V_O with added S near the a-HfO2/a-InGa3Zn2O8 interface, 0.7 Å into the amorphous InGa3Zn2O8 from interface 1 by r2SCAN (remark: one site in one model; one charge is only metastable; the glass itself may hold the carrier; includes a wider rearrangement of the stack; the same calculation in HSE06 missed its lab check) -> Fermi level above the amorphous InGa3Zn2O8 VBM at which charge states +2 and +1 have equal formation energy 2.05 eV
O vacancy in the vicinity of the a-InGa3Zn2O8/a-Al2O3 interface, 0.3 Å into the amorphous InGa3Zn2O8 from interface 1, at a site bonded to 1 Al + 1 Ga + 1 Zn by HSE06 (remark: one site in one model; one charge is only metastable; the glass itself may hold the carrier; includes a wider rearrangement of the stack; not converged with the cell's size; a lower structure may be missing; this method missed its lab check) -> Fermi level above the amorphous InGa3Zn2O8 VBM at which charge states +2 and +1 have equal formation energy 3.70 eV, energy from the +2/+1 transition level up to the amorphous InGa3Zn2O8 CBM -0.84 eV, Fermi level above the amorphous Al2O3 VBM at which charge states +2 and +1 have equal formation energy 3.44 eV, energy from the +2/+1 transition level up to the amorphous Al2O3 CBM 2.00 eV, Fermi level above the amorphous InGa3Zn2O8 VBM at which charge states +2 and 0 have equal formation energy 2.92 eV, energy from the +2/0 transition level up to the amorphous InGa3Zn2O8 CBM -0.06 eV